DySBr in Pmmn | r2SCAN+rVV10 | enthalpy of formation -2.31 eV atom⁻¹